First-principles data

With r2SCAN+rVV10, we obtain for an isolated Co adatom on Mo(110) whose top layer contains Mn at a fraction of 1/4 (remark: this method missed its lab check on metal adatoms; the added element's arrangement is assumed) an adatom adsorption energy, E_ads = E(slab+atom) − E(slab) − E(atom) of -4.141 eV.

Calculations on P_1 on Rh(110) with r2SCAN+rVV10 (remark: not checked against measurements; the slab's magnetism may be an artefact) yield an adatom adsorption energy, E_ads = E(slab+atom) − E(slab) − E(atom) of -6.139 eV.

Calculations on a single Rh adatom on 1L h-BN with rev-vdW-DF2 (remark: the same calculation in r2SCAN+rVV10 missed its lab check on metal adatoms) yield an adatom adsorption energy, E_ads = E(slab+atom) − E(slab) − E(atom) of -1.355 eV.

With RPBE, we obtain for an isolated Mo adatom on Cu(100) whose top layer contains Cr at a fraction of 1/4 (remark: the same calculation in r2SCAN+rVV10 missed its lab check on metal adatoms; functionals disagree on its spin; the added element's arrangement is assumed) an adatom adsorption energy, E_ads = E(slab+atom) − E(slab) − E(atom) of -3.203 eV.

Calculations on a single Ge atom adsorbed on monolayer WS2 with r2SCAN+rVV10 (remark: not checked against measurements) yield an adatom adsorption energy, E_ads = E(slab+atom) − E(slab) − E(atom) of -1.164 eV.

With rev-vdW-DF2, we obtain for an individual iron atom adsorbed on TiN(111) with a full oxygen adlayer continuing the nitrogen sublattice (remark: the same calculation in r2SCAN+rVV10 missed its lab check on metal adatoms; an idealized termination) an adatom adsorption energy, E_ads = E(slab+atom) − E(slab) − E(atom) of -3.132 eV.

With r2SCAN+rVV10, we obtain for Cr_1 on Os(0001) (remark: this method missed its lab check on metal adatoms; functionals disagree on its spin) an adatom adsorption energy, E_ads = E(slab+atom) − E(slab) − E(atom) of -3.461 eV.

With HSE06+D3(BJ)//r2SCAN+rVV10, we obtain for an isolated Ga atom on 2×1-reconstructed Si(100) with each dimer atom capped by one H (remark: the same calculation in r2SCAN+rVV10 missed its lab check on metal adatoms; D3's coefficients switch near this geometry) an adatom adsorption energy, E_ads = E(slab+atom) − E(slab) − E(atom) of -1.192 eV.

With r2SCAN+rVV10, we obtain for a single W adatom on Hf(0001) (remark: this method missed its lab check on metal adatoms; functionals disagree on its spin; the slab's magnetism may be an artefact) an adatom adsorption energy, E_ads = E(slab+atom) − E(slab) − E(atom) of -5.323 eV.

Calculations on a lone Nb ad-atom directly on InP(110), with no layer in between with HSE06+D3(BJ)//r2SCAN+rVV10 (remark: the same calculation in r2SCAN+rVV10 missed its lab check on metal adatoms; the adatom is metastable, as it's lower once it enters or rearranges the surface; it lies within the top layers, so is no ordinary adatom) yield an adatom adsorption energy, E_ads = E(slab+atom) − E(slab) − E(atom) of -3.696 eV.

With PBEsol, we obtain for a single Ge adatom on monolayer 1T-HfS2 (remark: not checked against measurements) an adatom adsorption energy, E_ads = E(slab+atom) − E(slab) − E(atom) of -2.869 eV.

Calculations on Bi_1 on Al(111) with r2SCAN+rVV10 (remark: this method missed its lab check on metal adatoms) yield an adatom adsorption energy, E_ads = E(slab+atom) − E(slab) − E(atom) of -2.852 eV.

With PBEsol, we obtain for Sn_1 on Ta(100) (remark: the same calculation in r2SCAN+rVV10 missed its lab check on metal adatoms) an adatom adsorption energy, E_ads = E(slab+atom) − E(slab) − E(atom) of -5.344 eV.

Calculations on an isolated Os adatom on a 1T-ZrS2 monolayer with PBEsol (remark: the same calculation in r2SCAN+rVV10 missed its lab check on metal adatoms) yield an adatom adsorption energy, E_ads = E(slab+atom) − E(slab) − E(atom) of -6.582 eV.

With r2SCAN+rVV10, we obtain for Mn/Pt(111) (single adatom, 1.5% biaxial compression) (remark: this method missed its lab check on metal adatoms; the program warned about an electronic state) an adatom adsorption energy, E_ads = E(slab+atom) − E(slab) − E(atom) of -4.221 eV.

With r2SCAN+rVV10, we obtain for Mg_1 on Pd(111) (remark: this method missed its lab check on metal adatoms; the slab's magnetism may be an artefact) an adatom adsorption energy, E_ads = E(slab+atom) − E(slab) − E(atom) of -3.067 eV.